Computed values

We ran WC on trigonal C2 Nb2 Ta1 Ti1 (P3m1) and found that its computed band gap is 0.00 eV.
When cubic Ag1 Au1 Ba1 Ca1 (F-43m) is calculated with DFT-HSE06, the computed band gap is 0.00 eV.
When cubic Mg1 S1 Y3 (Pm-3m) is calculated with DFT-HSE06, the Poisson's ratio (Hill average) is 0.222, the longitudinal speed of sound in a polycrystal is 5.613 km/s, the transverse speed of sound in a polycrystal is 3.354 km/s and the elastic Debye temperature is 361.8 K.
When tetragonal Ga1 V2 (I4/mmm) (in the V2Al lattice) is calculated with DFT-r2SCAN (remark: doubtful), the Drude plasma energy (along c) is 2.030 eV.
When tetragonal C1 Cd1 Hf1 Sc2 (P4/mmm) is calculated with PET-OMAD-S (machine-learned potential), the volume is 18.0 Å³ per atom.
We ran MACE-MPA-0 (machine-learned potential) on Lu2CuAl3 (P3m1) and found that its lowest optical phonon at the zone centre (negative if imaginary) is 51.69 cm⁻¹.
We ran DFT-r2SCAN on tetragonal C2 N2 Ta1 Ti3 (I4/mmm) and found that its density is 7.749 g/cm³, its mean distance to the nearest neighbour is 2.149 Å, its lattice constant a is 4.327 Å, its lattice constant c is 8.619 Å and its mean distance from the Ta site to its 6 nearest neighbours is 2.167 Å.
We ran SevenNet-l3i5 (machine-learned potential) on monoclinic Ag2 B2 Se1 Te3 (C2) and found that its volume is 23.5 Å³ per atom.
When HP-Bi2O3 ((10-10) in-plane biaxial strain of +0.8%) is calculated with r²SCANh+SOC, the computed smallest direct gap is 2.705 eV, the energy relative to the unstrained cell is 0.592 meV/atom and the mean in-plane stress, positive in tension is 0.719 GPa. Measurements on unstrained Bi2O3 (β, tetragonal, P-421c) find a band gap of 2.58 eV.
When monoclinic Al1 Pd1 Te4 (C2/m) ((001) in-plane biaxial strain of -2.4%) is calculated with DFT-PBEsol, the density of states within about 0.2 eV of the Fermi level is 0.431 states/eV per atom, the energy relative to the unstrained cell is 9.120 meV/atom and the mean in-plane stress, positive in tension is -2.449 GPa.
We ran HSE03 on trigonal Cd3 Mg1 S3 Se1 (P3m1) (remark: without LO-TO splitting) and found that its highest zone-center phonon is 323 cm⁻¹.
When Sr3Zn2P4 (C2/m) is calculated with MACE-MPA-0 (machine-learned potential), the shear modulus (Hill average) is 30.38 GPa, the Young's modulus (Hill average) is 76.30 GPa, the Poisson's ratio (Hill average) is 0.256, the longitudinal speed of sound in a polycrystal is 4.743 km/s, the transverse speed of sound in a polycrystal is 2.717 km/s and the elastic Debye temperature is 315.1 K.